* CoNi (space group Pnma): PET-OMat-S (machine-learned potential) volume 10.8 Å³ per atom
* chalcopyrite ZnSiAs$_2$ (space group I-42d), manganese dopant on a zinc site, substitution level 1/10: r2SCAN+rVV10 net spin moment of the cell 5 μB, largest spin moment on one atom 4.254 μB